compound  symmetry  method  result
MgRh6GeAs3  P-6m2  r2SCAN+rVV10  ρ_calc 9.48 g/cm³; decomposition energy ΔEd (compound minus competing phases) 0 meV/atom; crystal binding energy relative to isolated atoms 5.14 eV per atom; density of states at the Fermi level 0.44 per eV per atom
LaInO (100) surface  P4/nmm, #129  r2SCAN+rVV10  specific surface energy 0.81 J/m²